We ran BEEF-vdW on the (11-20) surface of CuGeAsSe (space group R3m) (7.9 Å film) and found that its ionization potential is 5.2 eV.